Relaxed structures from a DFT study of these cases:
- the O-S pair (interstitial O and interstitial S) in CuAl2 (I4/mcm); θ phase structure, 96-site supercell
- interstitial O in CuAl2 (I4/mcm); θ phase structure, 96-site supercell
- interstitial S in CuAl2 (I4/mcm); θ phase structure, 96-site supercell

They can include metastable forms, forms that only their symmetry keeps from distorting, and reference structures, such as a clean host or a free molecule. Many lattices were held, and may come from another functional. Learned potentials proposed many of the starting structures, and made any amorphous part.

A supercell with S in place of Al (63 Al, 32 Cu and 1 S atoms), relaxed in r2SCAN:
96
Lattice="0 -11.9845 0 11.9845 0 0 -5.9923 -5.9923 9.5887" pbc="T T T"
Al 3.957 -11.024 0
Al 9.946 -11.019 0
Al 0.982 -9.962 0
Al 6.947 -9.944 0
Al 11.082 -8.112 0
Al 5.037 -8.034 0
Al 2.024 -6.923 0
Al 8.168 -6.812 0
S 9.909 -5.071 0
Al 3.962 -5.035 0
Al 0.997 -3.915 0
Al 6.869 -3.899 0
Al 5.019 -2.014 0
Al 11.066 -1.999 0
Al 8.057 -0.973 0
Al 2.056 -0.94 0
Cu 0.006 -11.972 1.2
Cu 6.006 -11.989 1.198
Cu 2.992 -8.975 1.198
Cu 8.987 -8.95 1.195
Cu -0.046 -5.983 1.198
Cu 6.031 -5.994 1.195
Cu 3.008 -2.991 1.2
Cu 8.997 -3.042 1.198
Al 9.943 -12.955 2.393
Al 3.956 -12.938 2.398
Al 2.042 -11.025 2.398
Al 8.042 -11.042 2.392
Al -0.96 -9.939 2.405
Al 5.037 -9.944 2.384
Al 0.941 -8.032 2.404
Al 6.953 -8.028 2.393
Al 3.939 -6.939 2.392
Al 2.026 -5.038 2.393
Al 5.042 -3.956 2.405
Al 6.949 -2.055 2.404
Al 0.983 -2.013 2.4
Al 9.927 -6.982 2.491
Al 7.999 -5.054 2.491
Al -0.905 -3.901 2.463
Cu -0.011 -11.985 3.59
Cu 5.989 -11.984 3.595
Cu 2.996 -8.992 3.595
Cu 8.975 -9.016 3.608
Cu -0.017 -5.988 3.598
Cu 5.964 -6.005 3.608
Cu 2.996 -3.007 3.59
Cu 8.993 -3.013 3.598
Al -0.955 -14.033 4.805
Al 5.044 -14.042 4.771
Al 2.032 -12.949 4.791
Al 8.024 -12.949 4.794
Al -2.067 -11.055 4.794
Al 3.931 -11.049 4.773
Al 0.938 -9.937 4.771
Al 6.94 -9.943 4.784
Al -0.949 -8.05 4.817
Al 5.037 -8.041 4.784
Al 2.031 -6.957 4.794
Al 8.024 -6.957 4.798
Al -2.061 -5.057 4.816
Al 3.926 -5.063 4.794
Al 0.948 -3.951 4.805
Al 6.931 -3.945 4.817
Cu -2.996 -14.984 5.993
Cu 2.983 -15.009 5.981
Cu -0.028 -11.997 5.981
Cu 5.975 -11.98 5.991
Cu -2.996 -8.999 5.999
Cu 3.001 -9.006 5.991
Cu -0.003 -5.992 5.993
Cu 5.981 -5.992 5.999
Al 3.935 -12.974 7.097
Al 2.007 -11.046 7.097
Al 5.088 -9.893 7.125
Al -0.955 -15.936 7.205
Al 5.032 -15.931 7.184
Al 0.96 -14.02 7.196
Al 6.933 -14.024 7.185
Al -2.053 -12.931 7.197
Al -3.967 -11.03 7.196
Al -0.95 -9.949 7.184
Al 0.956 -8.047 7.185
Al 6.976 -8.005 7.189
Al 3.951 -6.963 7.196
Al -2.036 -6.946 7.191
Al -3.95 -5.032 7.191
Al 2.049 -5.049 7.197
Cu -3 -14.967 8.391
Cu 2.995 -14.942 8.394
Cu 0.038 -11.986 8.394
Cu 5.946 -11.976 8.391
Cu -2.984 -8.983 8.389
Cu 3.005 -9.035 8.391
Cu 0.014 -5.996 8.391
Cu 5.998 -5.98 8.389

A supercell with S in place of Al (63 Al, 32 Cu and 1 S atoms), relaxed in r2SCAN:
96
Lattice="0 -11.9845 0 11.9845 0 0 -5.9923 -5.9923 9.5887" pbc="T T T"
Al 3.941 -11.039 0.011
Al 6.943 -9.949 0.004
Al 5.032 -8.038 0.004
S 9.502 -5.479 0.972
Cu -0.004 -11.997 1.187
Cu 5.99 -11.996 1.195
Cu 2.984 -8.99 1.195
Cu 8.992 -8.993 1.194
Cu -0.009 -5.986 1.184
Cu 5.988 -5.988 1.194
Cu 2.983 -3 1.187
Cu 8.994 -3.005 1.184
Al 3.949 -12.933 2.39
Al 9.952 -12.944 2.403
Al 2.047 -11.031 2.39
Al 8.038 -11.05 2.382
Al -0.943 -9.961 2.385
Al 5.029 -9.952 2.381
Al 6.916 -8.064 2.383
Al 0.948 -8.038 2.403
Al 3.931 -6.942 2.382
Al 2.037 -5.028 2.403
Al 5.02 -3.939 2.385
Al 1.026 -1.97 2.403
Al 6.943 -2.048 2.403
Al 10.109 -7.144 2.521
Al 7.836 -4.872 2.521
Al -0.836 -3.832 2.525
Cu 0.01 -11.976 3.594
Cu 5.999 -11.98 3.588
Cu 3.001 -8.982 3.588
Cu 8.976 -9.007 3.599
Cu 0.01 -5.98 3.612
Cu 5.974 -6.004 3.599
Cu 3.005 -2.986 3.594
Cu 9 -2.986 3.612
Al -0.942 -14.015 4.818
Al 5.027 -13.998 4.788
Al 2.069 -12.911 4.819
Al 8.044 -12.936 4.796
Al -2.043 -11.044 4.797
Al 3.979 -11.001 4.782
Al 0.982 -9.954 4.788
Al 6.941 -9.943 4.794
Al 5.037 -8.04 4.794
Al 2.045 -6.937 4.796
Al 8.045 -6.936 4.804
Al -2.037 -5.033 4.809
Al 3.937 -5.039 4.797
Al 0.966 -3.939 4.818
Al -0.9 -8.075 4.885
Al 6.906 -3.896 4.885
Cu -2.985 -14.977 6.006
Cu 3.003 -14.97 5.986
Cu 0.01 -11.977 5.986
Cu 6.007 -11.977 5.984
Cu -2.998 -8.991 5.986
Cu 3.004 -8.974 5.984
Cu 0.004 -5.981 6.006
Cu 5.99 -5.994 5.986
Al 0.937 -14.043 7.148
Al -0.957 -15.938 7.194
Al 5.033 -15.948 7.188
Al 6.96 -14.038 7.175
Al -2.023 -12.944 7.191
Al 3.963 -12.918 7.17
Al -3.93 -11.053 7.165
Al 2.062 -11.018 7.17
Al -0.967 -9.948 7.188
Al 6.914 -8.067 7.157
Al 0.943 -8.02 7.175
Al -2.045 -6.952 7.184
Al 3.928 -6.926 7.165
Al -3.956 -5.041 7.184
Al 2.036 -5.019 7.191
Al 4.982 -9.998 7.268
Cu -2.986 -14.992 8.392
Cu 3.004 -14.96 8.384
Cu 0.02 -11.976 8.384
Cu 6.039 -12.029 8.372
Cu -3.026 -8.996 8.377
Cu 2.951 -8.942 8.372
Cu -0.011 -5.982 8.392
Cu 5.984 -6.022 8.377
Al 5.113 -14.111 9.535
Al 1.976 -13.005 9.53
Al 0.87 -9.867 9.535
Al 3.95 -17.032 9.581
Al -5.008 -15.987 9.58
Al -3.939 -12.949 9.581
Al -2.051 -11.031 9.581
Al -5.046 -9.961 9.566
Al -1.006 -8.004 9.58
Al 5.019 -8.042 9.566
Al -3.953 -6.949 9.561
Al 2.031 -6.935 9.581

A supercell with S in place of Cu (64 Al, 31 Cu and 1 S atoms), relaxed in r2SCAN:
96
Lattice="0 -11.9845 0 11.9845 0 0 -5.9923 -5.9923 9.5887" pbc="T T T"
Al 3.942 -11.019 0.01
Al 9.963 -11.027 0.008
Al 0.966 -9.934 0.01
Al 6.933 -9.926 0
Al 11.043 -8.051 0
Al 5.026 -8.043 0.01
Al 2.051 -6.958 0.01
Al 8.013 -6.95 0.008
Al 3.933 -5.051 0
Al 0.958 -3.971 0.008
Al 5.034 -2.021 0.008
Al 2.059 -0.941 0
Cu -0.011 -11.996 1.199
Cu 6.003 -11.996 1.199
Cu 2.996 -8.988 1.199
Cu 8.988 -8.988 1.199
Cu -0.011 -5.981 1.199
Cu 6.003 -5.981 1.199
Cu 2.996 -2.996 1.199
S 8.988 -2.996 1.199
Al 3.933 -12.926 2.397
Al 2.051 -11.019 2.387
Al 8.013 -11.027 2.389
Al -0.941 -9.926 2.397
Al 5.026 -9.934 2.387
Al 6.933 -8.051 2.397
Al 0.966 -8.043 2.387
Al 3.942 -6.958 2.387
Al 9.963 -6.95 2.389
Al 2.059 -5.051 2.397
Al 5.034 -3.971 2.389
Al 0.958 -2.021 2.389
Al 9.974 -12.816 2.503
Al 8.003 -5.161 2.503
Al -0.831 -3.982 2.503
Al 6.824 -2.01 2.503
Cu 0.042 -11.961 3.614
Cu 5.969 -11.943 3.614
Cu 2.996 -8.988 3.596
Cu 8.988 -8.988 3.594
Cu 0.023 -6.034 3.614
Cu 5.95 -6.015 3.614
Cu 2.996 -2.996 3.594
Cu 8.988 -2.996 3.585
Al -0.942 -14.046 4.793
Al 5.03 -14.016 4.817
Al 2.06 -12.939 4.802
Al 8.053 -12.927 4.793
Al -2.031 -11.023 4.817
Al 3.939 -11.022 4.815
Al 0.962 -9.931 4.815
Al 6.947 -9.925 4.802
Al -0.954 -8.052 4.802
Al 5.03 -8.045 4.815
Al 2.053 -6.954 4.815
Al 8.024 -6.954 4.817
Al -2.061 -5.05 4.793
Al 3.932 -5.038 4.802
Al 0.962 -3.961 4.817
Al 6.935 -3.931 4.793
Cu -2.996 -14.981 5.995
Cu 2.996 -14.981 5.993
Cu 0.012 -11.997 5.993
Cu 6.005 -11.972 5.993
Cu -2.996 -8.988 5.993
Cu 2.996 -8.988 5.991
Cu -0.012 -6.005 5.993
Cu 5.98 -5.98 5.993
Al -0.962 -15.924 7.171
Al 5.038 -15.917 7.184
Al 0.954 -14.044 7.184
Al 6.954 -14.038 7.171
Al -2.053 -12.947 7.171
Al 3.961 -12.947 7.169
Al -3.932 -11.03 7.184
Al 2.061 -11.042 7.193
Al -0.962 -9.953 7.169
Al 5.05 -9.923 7.193
Al 0.942 -8.053 7.193
Al 6.954 -8.024 7.169
Al -2.06 -6.947 7.184
Al 3.931 -6.935 7.193
Al -3.939 -5.03 7.171
Al 2.031 -5.03 7.169
Cu -2.996 -14.981 8.39
Cu 2.996 -14.981 8.392
Cu -0.023 -12.026 8.372
Cu 6.034 -12.008 8.372
Cu -2.996 -8.988 8.392
Cu 2.996 -8.988 8.401
Cu -0.042 -5.969 8.372
Cu 6.015 -5.95 8.372
Al 3.982 -11.153 9.483
Al 0.831 -9.974 9.483
Al 5.161 -8.003 9.483
Al 2.01 -6.824 9.483

A supercell with S in place of Cu (64 Al, 31 Cu and 1 S atoms), relaxed in r2SCAN:
96
Lattice="0 -11.9845 0 11.9845 0 0 -5.9923 -5.9923 9.5887" pbc="T T T"
Al 3.939 -11.019 0.007
Al 9.996 -10.957 0.016
Al 0.964 -9.932 0.004
Al 5.011 -8.043 0.004
Al 0.983 -3.999 0.002
Al 5.055 -2.039 0.015
Al 2.061 -0.942 0.001
Cu 0.004 -11.98 1.2
Cu 5.989 -11.98 1.197
Cu 2.996 -8.989 1.199
Cu 8.988 -8.946 1.199
Cu 0.007 -6.004 1.195
Cu 5.985 -6.004 1.202
Cu 2.996 -2.994 1.199
S 8.988 -2.459 1.199
Al 3.931 -12.926 2.396
Al 2.053 -11.019 2.39
Al 7.981 -10.957 2.381
Al -0.935 -9.9 2.412
Al 5.028 -9.932 2.393
Al 0.982 -8.043 2.394
Al 6.938 -8.041 2.401
Al 3.932 -6.968 2.401
Al 9.98 -6.95 2.404
Al 2.055 -5.049 2.402
Al 5.009 -3.999 2.395
Al 0.937 -2.039 2.382
Al 9.967 -12.693 2.529
Al 8.002 -5.157 2.479
Al -0.865 -4.028 2.475
Al 6.788 -2.046 2.484
Cu 8.984 -3.021 3.535
Cu 0.043 -11.962 3.611
Cu 5.984 -11.958 3.606
Cu 2.999 -9.005 3.606
Cu 8.992 -8.981 3.601
Cu 0.034 -6.038 3.618
Cu 5.943 -6.023 3.62
Cu 2.984 -2.991 3.595
Al -0.963 -14.045 4.769
Al 5.027 -14.022 4.814
Al 2.058 -12.935 4.796
Al 8.052 -12.94 4.777
Al -2.024 -11.007 4.833
Al 3.946 -11.026 4.821
Al 0.969 -9.937 4.827
Al 6.948 -9.929 4.81
Al -0.943 -8.057 4.81
Al 5.033 -8.057 4.821
Al 2.052 -6.967 4.819
Al 8.025 -6.945 4.807
Al -2.055 -5.051 4.785
Al 3.926 -5.043 4.806
Al 0.943 -3.954 4.807
Al 6.931 -3.941 4.776
Cu -3.002 -14.984 5.972
Cu 2.993 -14.972 5.988
Cu 0.007 -12.006 5.988
Cu 6.011 -11.984 5.986
Cu -2.993 -8.98 5.997
Cu 3.002 -8.991 6.014
Cu -0.007 -6.013 5.998
Cu 5.973 -5.991 6
Al -0.969 -15.929 7.159
Al 5.036 -15.921 7.176
Al 0.943 -14.049 7.176
Al 6.952 -14.049 7.164
Al -2.052 -12.959 7.166
Al 3.96 -12.937 7.179
Al -3.926 -11.035 7.18
Al 2.055 -11.044 7.201
Al -0.943 -9.946 7.179
Al 5.053 -9.933 7.21
Al 0.963 -8.053 7.217
Al 6.958 -8.03 7.172
Al -2.058 -6.943 7.189
Al 3.932 -6.947 7.209
Al -3.946 -5.034 7.165
Al 2.024 -5.015 7.153
Cu -2.999 -14.997 8.38
Cu 2.993 -14.974 8.385
Cu -0.034 -12.031 8.368
Cu 6.042 -12.015 8.366
Cu -2.984 -8.983 8.391
Cu -0.043 -5.97 8.375
Cu 6 -5.966 8.38
Cu 3 -9.013 8.451
Al 3.983 -11.149 9.507
Al 0.865 -10.02 9.511
Al 5.196 -8.038 9.502
Al 2.018 -6.701 9.457
Al 0.935 -15.893 9.574
Al 5.046 -14.034 9.585
Al -3.932 -12.96 9.585
Al 2.004 -12.942 9.582
Al -2.055 -11.041 9.584

A supercell with interstitial S (64 Al, 32 Cu and 1 S atoms), relaxed in r2SCAN:
97
Lattice="0 -11.9845 0 11.9845 0 0 -5.9923 -5.9923 9.5887" pbc="T T T"
Al 3.94 -11.04 0.01
Al 9.935 -11.035 0.001
Al 6.954 -9.946 0.005
Al 5.035 -8.026 0.005
Al 11.004 -8.008 0
Al 2.047 -6.939 0.001
Al 8.038 -6.943 0.003
Al 3.945 -5.045 0.001
Al 9.939 -5.041 0.003
Al 0.957 -3.958 0.005
Al 6.973 -3.977 0
Al 11.022 -2.039 0.005
Al 2.052 -0.944 0.01
Al 8.042 -0.949 0.001
Al 0.9 -9.889 0.134
Al 5.092 -2.096 0.134
Cu -0.006 -11.985 1.207
Cu 5.999 -11.984 1.207
Cu 2.997 -8.982 1.207
Cu 8.989 -8.995 1.191
Cu 0.006 -5.993 1.191
Cu 5.986 -5.991 1.191
Cu 2.995 -3.002 1.207
Cu 8.987 -2.99 1.191
Al 6.892 -8.088 2.263
Al -0.9 -3.896 2.263
Al 3.947 -12.935 2.395
Al 9.938 -12.931 2.396
Al 2.045 -11.034 2.395
Al 8.039 -11.038 2.396
Al -0.957 -9.95 2.392
Al 5.012 -9.969 2.398
Al 0.962 -8.031 2.392
Al 3.943 -6.941 2.396
Al 9.932 -6.936 2.387
Al 2.049 -5.043 2.396
Al 8.044 -5.048 2.387
Al 5.03 -3.954 2.392
Al 0.98 -2.016 2.398
Al 6.95 -2.034 2.392
Cu 0.008 -11.99 3.592
Cu 5.984 -11.979 3.592
Cu 3.002 -8.996 3.592
Cu 9.002 -9.002 3.582
Cu 0.014 -6.006 3.582
Cu 5.978 -5.978 3.582
Cu 2.991 -2.988 3.592
Cu 8.974 -2.982 3.582
Al -0.859 -8.129 4.714
Al 7.67 -7.311 4.691
Al -1.677 -4.674 4.691
Al 6.851 -3.855 4.714
Al -0.937 -13.983 4.8
Al 4.987 -13.976 4.786
Al 2.054 -12.927 4.789
Al 8.02 -12.907 4.774
Al -2.028 -11.063 4.774
Al 3.939 -11.042 4.789
Al 1.005 -9.993 4.786
Al 6.929 -9.986 4.8
Al 4.995 -8.052 4.8
Al 2.074 -6.96 4.774
Al 3.918 -5.024 4.774
Al 0.997 -3.933 4.8
Cu 2.996 -14.966 5.993
Cu -2.996 -14.88 5.993
Cu 0.015 -11.985 5.993
Cu 5.978 -11.985 5.993
Cu -2.996 -9.089 5.993
Cu 2.996 -9.003 5.993
S -2.996 -5.992 5.993
Cu 0.1 -5.992 5.993
Cu 5.892 -5.992 5.993
Al 4.995 -15.917 7.186
Al 1.005 -13.976 7.2
Al 6.929 -13.983 7.186
Al -2.028 -12.907 7.212
Al 3.939 -12.927 7.197
Al -3.964 -11.063 7.212
Al 2.054 -11.042 7.197
Al -0.937 -9.986 7.186
Al 4.987 -9.993 7.2
Al 0.997 -8.052 7.186
Al 3.918 -6.96 7.212
Al 2.074 -5.024 7.212
Al -0.859 -15.84 7.272
Al 6.851 -8.129 7.272
Al -1.677 -7.311 7.295
Al -4.315 -4.674 7.295
Cu -2.982 -14.967 8.404
Cu 3.002 -14.973 8.394
Cu 0.008 -11.979 8.394
Cu 5.984 -11.99 8.394
Cu -3.01 -9.002 8.404
Cu 2.991 -8.996 8.394
Cu 0.014 -5.978 8.404
Cu 5.978 -6.006 8.404

A supercell with interstitial O and interstitial S (64 Al, 32 Cu, 1 O and 1 S atoms), relaxed in r2SCAN:
98
Lattice="0 -11.9845 0 11.9845 0 0 -5.9923 -5.9923 9.5887" pbc="T T T"
Al 3.947 -11.033 0.029
Al 0.969 -9.957 0.038
Al 6.953 -9.954 0
Al 5.027 -8.028 0
Al 0.966 -3.956 0
Al 5.023 -2.027 0.038
Al 11.024 -2.031 0
Al 2.045 -0.951 0.029
Cu 0.002 -11.985 1.197
Cu 5.99 -11.984 1.197
Cu 2.997 -8.99 1.197
Cu 8.967 -9.011 1.181
Cu 0.023 -5.971 1.181
Cu 5.969 -6.014 1.181
Cu 2.996 -2.994 1.197
Cu 9.01 -2.973 1.181
Al 6.862 -8.119 2.35
Al 10.357 -7.361 2.266
Al 7.62 -4.623 2.266
Al -0.87 -3.866 2.35
Al 3.945 -12.933 2.388
Al 9.949 -12.917 2.391
Al 8.028 -11.053 2.391
Al 2.048 -11.036 2.388
Al -0.936 -10 2.402
Al 4.997 -9.984 2.392
Al 1.012 -8.052 2.402
Al 3.928 -6.953 2.391
Al 2.064 -5.031 2.391
Al 4.98 -3.933 2.402
Al 0.996 -2.001 2.392
Al 6.929 -1.984 2.402
S 8.988 -5.992 3.416
Cu 0.011 -11.998 3.594
Cu 5.981 -11.971 3.594
Cu 8.992 -9.054 3.603
Cu 3.01 -8.999 3.594
Cu 0.065 -5.996 3.603
Cu 5.927 -5.988 3.603
Cu 2.982 -2.985 3.594
Cu 8.984 -2.931 3.603
Al -0.949 -14.019 4.791
Al 4.97 -13.959 4.793
Al 2.046 -12.934 4.783
Al 8.018 -12.896 4.799
Al -2.025 -11.073 4.799
Al 3.946 -11.035 4.783
Al 1.022 -10.01 4.793
Al 6.941 -9.95 4.791
Al -0.821 -8.168 4.832
Al 5.03 -8.039 4.791
Al 2.084 -6.963 4.799
Al 3.908 -5.021 4.799
Al 0.962 -3.945 4.791
Al 6.813 -3.817 4.832
Al 7.864 -7.116 5.075
Al -1.872 -4.868 5.075
Cu 2.987 -14.969 5.986
Cu -3.007 -14.899 5.996
Cu 0.011 -11.994 5.986
Cu 5.981 -11.976 5.986
Cu -2.985 -9.071 5.996
Cu 3.005 -9 5.986
Cu 0.082 -6.003 5.996
Cu 5.91 -5.981 5.996
O -2.996 -5.992 6.256
Al 5.014 -15.935 7.186
Al 1.009 -13.971 7.17
Al 6.946 -14.003 7.186
Al -2.041 -12.919 7.191
Al 3.944 -12.932 7.184
Al -3.951 -11.05 7.191
Al 2.048 -11.037 7.184
Al -0.954 -9.966 7.186
Al 4.983 -9.998 7.17
Al 0.978 -8.034 7.186
Al -1.869 -7.119 7.183
Al 3.931 -6.947 7.191
Al 2.062 -5.037 7.191
Al -4.123 -4.866 7.183
Al -0.837 -15.818 7.324
Al 6.829 -8.151 7.324
Cu -2.985 -14.993 8.39
Cu 2.993 -14.989 8.372
Cu -0.008 -11.988 8.372
Cu 6 -11.981 8.372
Cu -3.007 -8.976 8.39
Cu 3 -8.98 8.372
Cu -0.013 -5.981 8.39
Cu 6.005 -6.003 8.39
Al 5.08 -14.068 9.434
Al 0.912 -9.901 9.434
Al 3.948 -17.035 9.579
Al -3.938 -12.936 9.579
Al 2.051 -12.93 9.576
Al -2.055 -11.033 9.579
Al 3.941 -11.039 9.576
Al 2.044 -6.934 9.579

A supercell with interstitial O and interstitial S (64 Al, 32 Cu, 1 O and 1 S atoms), relaxed in r2SCAN:
98
Lattice="0 -11.9845 0 11.9845 0 0 -5.9923 -5.9923 9.5887" pbc="T T T"
Al 9.975 -11.005 0.005
Al 0.929 -9.917 0.017
Al 6.94 -9.936 0.002
Al 5.035 -8.034 0.009
Al 11.023 -8.027 0.024
Al 2.016 -6.979 0.005
Al 8.024 -6.953 0.037
Al 9.949 -5.028 0.037
Al 6.957 -3.961 0.018
Al 0.947 -3.944 0.002
Al 5.075 -2.079 0.034
Al 11.03 -2.039 0.009
Al 3.9 -5.093 0.136
Al 8.089 -0.904 0.136
Cu 0.004 -11.982 1.18
Cu 5.989 -11.98 1.19
Cu 2.994 -8.992 1.18
Cu 8.978 -8.982 1.207
Cu -0.006 -5.981 1.207
Cu 5.993 -5.998 1.222
Cu 2.992 -2.993 1.19
Cu 8.994 -2.997 1.222
Al 2.096 -11.085 2.234
Al 9.866 -6.869 2.289
Al 3.971 -12.96 2.374
Al 9.947 -12.949 2.394
Al 8.03 -11.027 2.395
Al 5.024 -9.951 2.382
Al -0.957 -9.939 2.389
Al 6.911 -8.055 2.378
Al 0.951 -8.032 2.389
Al 3.96 -6.951 2.394
Al 2.038 -5.033 2.395
Al 7.995 -4.999 2.399
Al 5.036 -3.952 2.391
Al -0.934 -3.915 2.378
Al 0.963 -2.028 2.382
Al 6.948 -2.04 2.391
Cu -0.015 -11.997 3.576
Cu 5.982 -11.984 3.578
Cu 3.008 -8.973 3.576
Cu 8.965 -8.969 3.59
Cu -0.019 -5.969 3.59
Cu 6.022 -5.982 3.61
Cu 2.996 -2.986 3.578
Cu 8.978 -3.026 3.61
Al -1.093 -7.895 4.57
Al -2.131 -11.12 4.712
Al 1.383 -10.371 4.678
Al 2.132 -6.857 4.712
Al 6.848 -3.852 4.741
Al -0.959 -14.046 4.771
Al 4.995 -13.983 4.782
Al 2.058 -12.99 4.789
Al 7.973 -12.955 4.771
Al 4.001 -11.047 4.789
Al 6.916 -9.97 4.781
Al 5.058 -8.029 4.771
Al 3.967 -4.977 4.771
Al 0.982 -3.92 4.781
Al 7.873 -7.078 4.866
Al -1.911 -4.877 4.866
Cu 3.009 -14.963 5.996
Cu -3.013 -14.889 5.99
Cu -0.001 -12.094 5.996
Cu 5.975 -11.998 5.996
Cu -3.078 -9.046 5.986
Cu 3.105 -8.988 5.996
Cu 5.9 -5.975 5.99
O -3.051 -5.937 5.996
Cu 0.057 -5.911 5.986
S 0.11 -9.099 6.052
Al -4.142 -4.846 7.123
Al 5.028 -15.918 7.199
Al -0.878 -15.83 7.23
Al 1.019 -14.009 7.227
Al 6.929 -14.016 7.199
Al -2.062 -12.961 7.211
Al 4.003 -12.992 7.223
Al -4.011 -11.056 7.195
Al 5.021 -10.007 7.227
Al 6.842 -8.111 7.23
Al -1.998 -6.99 7.183
Al 3.972 -6.927 7.211
Al 2.067 -4.977 7.195
Al 2.151 -11.139 7.319
Al -1.347 -10.327 7.292
Al 1.339 -7.641 7.292
Cu -2.997 -15.009 8.378
Cu 3.012 -14.985 8.412
Cu 0.012 -11.993 8.418
Cu 5.996 -12 8.412
Cu -3.007 -8.951 8.388
Cu 3.005 -9 8.418
Cu -0.038 -5.982 8.388
Cu 6.02 -5.991 8.378
Al -2.035 -17.018 9.58
Al -3.955 -6.953 9.58

A supercell with interstitial O and interstitial S (64 Al, 32 Cu, 1 O and 1 S atoms), relaxed in r2SCAN:
98
Lattice="0 -11.9845 0 11.9845 0 0 -5.9923 -5.9923 9.5887" pbc="T T T"
Al 0.927 -9.918 0.026
Al 11.021 -8.029 0.004
Al 7.999 -6.982 0.013
Al 6.952 -3.96 0.004
Al 5.063 -2.069 0.026
Cu -0.015 -11.975 1.177
Cu 5.983 -11.979 1.182
Cu 3.002 -8.998 1.182
Cu 8.977 -8.986 1.199
Cu 0.013 -6.002 1.2
Cu 5.995 -6.004 1.199
Cu 3.006 -3.011 1.177
Cu 8.979 -2.983 1.2
Al 9.847 -12.846 2.317
Al 2.134 -5.134 2.317
Al -1.313 -4.309 2.314
Al 1.324 -1.672 2.295
Al 3.993 -12.926 2.377
Al 2.054 -10.987 2.377
Al 7.982 -10.978 2.387
Al -0.971 -9.916 2.366
Al 5.042 -9.939 2.378
Al 0.972 -8.067 2.38
Al 6.923 -8.058 2.375
Al 4.003 -6.998 2.387
Al 9.929 -6.995 2.383
Al 7.986 -5.052 2.383
Al 5.065 -3.967 2.366
Al 6.914 -2.025 2.38
Cu 5.987 -11.959 3.586
Cu 0 -11.886 3.586
Cu 3.022 -8.994 3.586
Cu 8.98 -8.953 3.605
Cu -0.024 -6.111 3.612
Cu 6.027 -6.001 3.605
S 0.013 -2.983 3.61
Cu 3.095 -2.996 3.586
Cu 8.869 -3.02 3.612
Al 5.016 -13.95 4.811
Al 7.978 -12.905 4.779
Al -2.053 -10.996 4.77
Al 3.994 -10.987 4.796
Al 1.031 -9.965 4.811
Al 6.932 -9.945 4.803
Al -0.879 -8.159 4.777
Al 5.036 -8.049 4.803
Al 2.076 -7.002 4.779
Al 3.984 -5.049 4.77
Al 6.822 -3.875 4.777
Al -1.326 -13.641 4.885
Al 2.14 -12.841 4.861
Al 7.862 -7.119 4.871
Al -1.931 -4.927 4.928
Al 1.34 -4.322 4.885
Cu 3.01 -14.96 6.004
Cu -3.018 -14.916 6.012
Cu 0.021 -11.97 6.004
Cu 5.99 -11.969 6.002
Cu -3 -9.063 5.995
Cu 3.011 -8.991 6.002
O -3.021 -6.017 5.992
Cu 0.065 -6.014 6.012
Cu 5.918 -5.997 5.995
Al -1.906 -7.091 7.136
Al -4.095 -4.903 7.136
Al 5.029 -15.928 7.192
Al -0.861 -15.842 7.241
Al 0.994 -13.986 7.194
Al 6.928 -14.01 7.193
Al 3.949 -12.932 7.211
Al -3.984 -11.021 7.206
Al 2.048 -11.032 7.211
Al -0.947 -9.952 7.192
Al 4.996 -9.984 7.206
Al 0.971 -8.052 7.193
Al 6.862 -8.118 7.238
Al 3.96 -6.98 7.206
Al -2.086 -12.879 7.326
Al 2.102 -5.082 7.326
Cu -3.002 -15.006 8.386
Cu 3.006 -14.977 8.401
Cu 0.003 -11.974 8.401
Cu 5.989 -11.993 8.399
Cu -2.994 -8.969 8.373
Cu 2.988 -8.992 8.399
Cu -0.025 -5.998 8.386
Cu 6.012 -5.99 8.373
Al 3.893 -11.088 9.492
Al -3.902 -6.898 9.468
Al -2.024 -17.005 9.578
Al 3.954 -17.021 9.58
Al 0.954 -15.937 9.586
Al -0.956 -14.027 9.586
Al -3.953 -12.953 9.586
Al -2.04 -11.027 9.58
Al -5.043 -9.937 9.584
Al 5.044 -8.039 9.584
Al 2.028 -6.949 9.586
